LDA gives cubic double perovskite Pb2ScTaO6 an atomic volume of 12.9 Å³/atom.
r²SCAN gives Ge4 Po1 S1 Te2 [Fmm2] (biaxially strained by +2.4% in the (001) plane) a calculated minimum direct band gap of 0.452 eV.